Task: estimate the r²SCAN result for tetragonal Cd<sub>2</sub>SnGeP<sub>4</sub> (I-4).
Answer: static ε<sub>r</sub> 13

Task: estimate the HSE result for orthorhombic TaNbO<sub>5</sub> (Pnma).
Answer: static ε<sub>r</sub> 59

Q: What does r²SCAN give for Ga4GeSb2Se (I-4)?
A: The static ε<sub>r</sub> is 17.

Task: estimate the r2SCAN, with HSE06's ε∞ result for monoclinic Ti<sub>2</sub>Si<sub>2</sub>O<sub>7</sub> (C2/m).
Answer: static ε<sub>r</sub> 9

Q: What does r²SCAN give for Ba5As2O2 (P4/mmm)?
A: The static ε<sub>r</sub> is 47.

Q: What does r2SCANh give for orthorhombic Ta<sub>2</sub>O<sub>5</sub> (Pmmn)?
A: The static ε<sub>r</sub> is 35.
Measurements on Ta2O5 (amorphous) find a static permittivity of 25.

Task: estimate the r2SCANh result for hexagonal Mg<sub>2</sub>Sn<sub>3</sub>O<sub>8</sub> (P6<sub>3</sub>mc).
Answer: static ε<sub>r</sub> 9

Q: What does r2SCAN+U, with HSE06's ε∞ give for rhombohedral Y<sub>3</sub>VO<sub>6</sub> (R-3)?
A: The static ε<sub>r</sub> is 12.

Q: What does r2SCAN0 give for orthorhombic SrCd<sub>3</sub>O<sub>4</sub> (Cmmm)?
A: The static ε<sub>r</sub> is 18.

Q: What does r2SCAN0 give for scheelite-type BaWO<sub>4</sub>?
A: The static ε<sub>r</sub> is 8.
As measured, BaWO4 (I41/a) has a static permittivity of 8.2 (ceramic, microwave).

Q: What does PBE0 give for rhombohedral ZnHfO<sub>3</sub> (R-3)?
A: The static ε<sub>r</sub> is 20.

Task: estimate the r2SCANh result for orthorhombic DyAgSe<sub>2</sub> (P2<sub>1</sub>2<sub>1</sub>2<sub>1</sub>).
Answer: static ε<sub>r</sub> 16

Q: What does r2SCANh give for orthorhombic Mg<sub>3</sub>MoN<sub>4</sub> (Pmn2<sub>1</sub>)?
A: The static ε<sub>r</sub> is 10.

Task: estimate the HSE result for CaSn(BO3)2 (R-3).
Answer: static ε<sub>r</sub> 8

Q: What does r2SCAN+U, with HSE06's ε∞ give for NiMnP2O7 (C2)?
A: The static ε<sub>r</sub> is 10.

Q: What does r2SCAN+rVV10 give for sulvanite Cu<sub>3</sub>NbTe<sub>4</sub>?
A: The static ε<sub>r</sub> is 10.